According to PBE, a (001)-oriented MnP-type nickel monosilicide surface (8.4 Å film) has an E_vac − E_F of 4.53 eV. When NiSi (Pnma) is measured, the work function is 4.84 eV (approximate value).
According to PBE+D3(BJ), a (010)-oriented monoclinic InAlB₂Sb₄ surface (Cm) (10.1 Å film) has a conduction band minimum below the vacuum level of 4.36 eV.
According to PBE, a (11-20)-oriented hexagonal AuAg surface (P-6m2) (4.4 Å film) has a surface energy σ of 0.86 J m⁻².
According to PBE0@PBE, a (010)-oriented orthorhombic tantalum pentoxide surface (Cmmm) (19.5 Å film) has a calculated VBM–CBM gap of 3.44 eV. Measurements on bulk Ta2O5 (phase not stated) find a band gap of 4.2 eV (300 K).
According to r2SCAN, monoclinic NiAg₂Cu₂Al₅ (Cm) has an average DOS within approximately ±0.2 eV of the Fermi level of 0.233 states/eV per atom.
At the HSEsol level, In on the Ge site in a sheet of SnGeSe₄ (16.7% In) (remark: doubtful: the k-mesh, or the interpolation on it, may be too coarse) shows a calculated widest band gap in the vicinity of the Fermi level of 0.598 eV, a calculated electronic gap between occupied and empty levels of 0.101 eV, a net spin magnetisation per cell of 1 μ_B and a max. atomic spin moment m_s of 0.054 μ_B.
At the PET-OMat-S (machine-learned potential) level, a (0001)-oriented D019 MgCd₃ surface (P6₃/mmc) (7.6 Å film) shows a surface energy σ of 0.36 J m⁻².
At the PBE level, trigonal WTaS₃Se (P3m1) shows an average DOS within approximately ±0.4 eV of the Fermi level of 0.357 states/eV per atom.